Crystal & Case & Method & Remark & Result \\
\hline
gas-phase reaction ZnCp2 → ZnCp + Cp & - & r²SCAN-D4//PBE0-D3(BJ) & not checked against measurements & bond dissociation enthalpy at 298 K 234.9 kJ/mol \\
the gas-phase reaction MoF5(NMe2) → MoF5 + NMe2 & - & r²SCAN-D4//PBE0-D3(BJ) & not checked against measurements & bond dissociation enthalpy at 298 K 222.6 kJ/mol \\
gas-phase reaction In(CH2tBu)Cl2 → InCl2 + CH2tBu & - & CCSD(T)//PBE0-D3(BJ) & not checked against measurements & bond dissociation enthalpy at 298 K 262.8 kJ/mol \\
gas-phase reaction MgCl(OEt) → MgCl + OEt & - & ωB97M-V//PBE0-D3(BJ) & not checked against measurements & bond dissociation enthalpy at 298 K 390.8 kJ/mol; Gibbs energy change on reaction at 298 K and 1 bar 344 kJ/mol; Gibbs energy change on reaction at 500 K and 1 bar 310 kJ/mol; Gibbs energy change on reaction at 700 K and 1 bar 275 kJ/mol \\
the gas-phase reaction SnMe3(CF3) → SnMe3 + CF3 & - & ωB97M(2)//PBE0-D3(BJ) & - & bond dissociation enthalpy at 298 K 300.5 kJ/mol \\
gas-phase reaction SeH(iBu) → SeH + iBu & - & ωB97M-V//PBE0-D3(BJ) & - & bond dissociation enthalpy at 298 K 259.9 kJ/mol; Gibbs energy change on reaction at 298 K and 1 bar 213 kJ/mol; Gibbs energy change on reaction at 500 K and 1 bar 181 kJ/mol; Gibbs energy change on reaction at 700 K and 1 bar 148 kJ/mol \\
the gas-phase reaction GaI2 → GaI + I & - & ωB97M(2)//PBE0-D3(BJ) & not checked against measurements & bond dissociation enthalpy at 298 K 97.2 kJ/mol \\
gas-phase reaction ZrPh(NMe2)3 → Zr(NMe2)3 + Ph & - & ωB97M-V//PBE0-D3(BJ) & not checked against measurements & bond dissociation enthalpy at 298 K 361.6 kJ/mol; Gibbs energy change on reaction at 298 K and 1 bar 310 kJ/mol; Gibbs energy change on reaction at 500 K and 1 bar 273 kJ/mol; Gibbs energy change on reaction at 700 K and 1 bar 236 kJ/mol \\
gas-phase reaction Rh(EtCp)(cod) → Rh(EtCp) + cod & cod: 1,5-cyclooctadiene & r²SCAN-D4//PBE0-D3(BJ) & not checked against measurements & bond dissociation enthalpy at 298 K 386.1 kJ/mol \\
gas-phase reaction Sr(OMe)2 → Sr(OMe) + OMe & - & r²SCAN-D4//PBE0-D3(BJ) & not checked against measurements & bond dissociation enthalpy at 298 K 357.8 kJ/mol \\
gas-phase reaction TiF2(OH)2 → TiF(OH)2 + F & - & ωB97M(2)//PBE0-D3(BJ) & - & bond dissociation enthalpy at 298 K 554.7 kJ/mol \\
gas-phase reaction CoCp(CO)(py) → CoCp(CO) + pyridine & py: pyridine & r²SCAN-D4//PBE0-D3(BJ) & this method missed its lab check; a ground state's spin is unsure & bond dissociation enthalpy at 298 K 63.2 kJ/mol \\
gas-phase reaction SnMe3I → SnMe2I + Me & - & ωB97M-V//PBE0-D3(BJ) & - & bond dissociation enthalpy at 298 K 286.0 kJ/mol; Gibbs energy change on reaction at 298 K and 1 bar 237 kJ/mol; Gibbs energy change on reaction at 500 K and 1 bar 202 kJ/mol; Gibbs energy change on reaction at 700 K and 1 bar 168 kJ/mol \\
gas-phase reaction BF3(NH3) → BF3 + NH3 & - & CCSD(T)//PBE0-D3(BJ) & - & bond dissociation enthalpy at 298 K 82.3 kJ/mol \\
gas-phase reaction AgCl(CNMe) → AgCl + CNMe & CNMe: methyl isocyanide & CCSD(T)//PBE0-D3(BJ) & not checked against measurements & bond dissociation enthalpy at 298 K 163.0 kJ/mol \\
gas-phase reaction NHI2 → NI2 + H & - & ωB97M(2)//PBE0-D3(BJ) & not checked against measurements & bond dissociation enthalpy at 298 K 360.4 kJ/mol \\
gas-phase reaction POCl3 → PCl3 + O & - & r²SCAN-D4//PBE0-D3(BJ) & not checked against measurements & bond dissociation enthalpy at 298 K 521.8 kJ/mol \\
gas-phase reaction CuCl(NMe3) → CuCl + NMe3 & - & r²SCAN-D4//PBE0-D3(BJ) & this method missed its lab check & bond dissociation enthalpy at 298 K 199.2 kJ/mol \\
gas-phase reaction GeHF3 → GeF3 + H & - & PBE0-D3(BJ) & - & bond dissociation enthalpy at 298 K 343.8 kJ/mol; entropy of reaction at 298 K and 1 bar 120 J/(mol K) \\
gas-phase reaction Ti(OMe)3(OEt) → Ti(OMe)2(OEt) + OMe & - & r²SCAN-D4//PBE0-D3(BJ) & not checked against measurements & bond dissociation enthalpy at 298 K 393.1 kJ/mol \\
the gas-phase reaction Ru(PhEt)(cod) → Ru(PhEt) + cod & PhEt: ethylbenzene, cod: 1,5-cyclooctadiene & ωB97M-V//PBE0-D3(BJ) & not checked against measurements; unsure, as CCSD(T) disagrees & bond dissociation enthalpy at 298 K 349.9 kJ/mol; Gibbs energy change on reaction at 298 K and 1 bar 281 kJ/mol; Gibbs energy change on reaction at 500 K and 1 bar 233 kJ/mol; Gibbs energy change on reaction at 700 K and 1 bar 186 kJ/mol \\
gas-phase reaction Mg(acac)2(AsH3) → Mg(acac)2 + AsH3 & acac: acetylacetonato & ωB97M(2)//PBE0-D3(BJ) & not checked against measurements; a ligand is only loosely held & bond dissociation enthalpy at 298 K 10.8 kJ/mol \\
gas-phase reaction Cu(mmp) → Cu + mmp & mmp: 1-methoxy-2-methyl-2-propoxo & ωB97M-V//PBE0-D3(BJ) & not checked against measurements & bond dissociation enthalpy at 298 K 279.9 kJ/mol; Gibbs energy change on reaction at 298 K and 1 bar 241 kJ/mol; Gibbs energy change on reaction at 500 K and 1 bar 213 kJ/mol; Gibbs energy change on reaction at 700 K and 1 bar 185 kJ/mol \\
gas-phase reaction ScF2 → ScF + F & - & r²SCAN-D4//PBE0-D3(BJ) & not checked against measurements; a ground state's spin is unsure & bond dissociation enthalpy at 298 K 640.4 kJ/mol \\